Calculated properties

At the PBE level, CoNiAl2 (P4/mmm) shows a volume of 11.9 Å³ per atom.